Calculated properties

Q: What does DFT (LDA) give for a neutral Sb antisite on the Bi site (next to 1 Se and 5 Te) in a sheet of Bi3SbSeSTe4 (20-atom supercell, referenced to the pure elements)?
A: The formation energy E_f is 0.2 eV.

Q: What does optB88-vdW give for a neutral Hf-on-Ti antisite (site 1 of 2) in HfWTi2O8 (Cmm2) (24-atom cell, from the pure elements) (remark: doubtful: it includes the strain energy of another functional's geometry)?
A: The formation energy E_f is -0.4 eV.

Task: estimate the MACE-MPA-0 (machine-learned potential) result for a neutral Y antisite on the La site in LaYO3 (P3m1) (30-atom supercell, referenced to the pure elements).
Answer: formation energy E_f -0.2 eV

Task: estimate the r²SCAN+rVV10 result for a neutral Te antisite on the Bi site in GeBiSbTe4 (R3m) (28-atom supercell, referenced to the pure elements).
Answer: formation energy E_f 1.3 eV

Q: What does DFT-PBE give for a neutral N vacancy (site 5 of 6) in GaIn5N6 (P3m1) (36-atom cell, from the pure elements)?
A: The formation energy E_f is 1.5 eV.

Task: estimate the SevenNet-l3i5 (machine-learned potential) result for a neutral Al antisite on the Sb site (site 1 of 4) in Al3AsSb2 (P3m1) (48-atom supercell, referenced to the pure elements).
Answer: formation energy E_f 1.6 eV

Q: What does r²SCAN+D3(BJ) give for a neutral vacancy on the Te sublattice in ordered GaTe0.25Se0.5S0.25 (P3m1) (32-atom supercell, referenced to the pure elements) (remark: doubtful)?
A: The formation energy E_f is 2.0 eV.

Task: estimate the DFT-PBEsol result for a neutral K vacancy (site 1 of 3) in K6Si2O7 (P21/c) (30-atom cell, from the pure elements).
Answer: formation energy E_f 3.6 eV